DFT results

Task: estimate the MACE-MPA-0 (machine-learned potential) result for the neutral Ta_Ti defect in Ru3NbTaTi (P4mm, tetragonal) (24 atoms per supercell, pure elements as reference).
Answer: defect formation energy 0.9 eV

Task: estimate the r2SCAN result for AlFe2 (I4_1/amd, tetragonal) (remark: doubtful: the cell is unstable against strain in DFT).
Answer: elastic constant C11 153.3 GPa, elastic constant C12 166.1 GPa, elastic constant C13 128.3 GPa, elastic constant C33 174.2 GPa and elastic constant C44 107.8 GPa

Task: estimate the r2SCAN result for the neutral Fe_Al defect (site 2 of 2) in Al3FeSc12 (P4/mmm, tetragonal) (32 atoms/cell) (remark: doubtful).
Answer: density of states within about 0.4 eV of the Fermi level 1.010 states/eV per atom, spin polarisation near the Fermi level 29.22 % and net spin moment of the cell 3.127 μB

Q: What does PBEsol give for PtPdFe2Ti4Sb4 (I-4, tetragonal) (remark: doubtful)?
A: The mean electron mass is 0.67 m_e.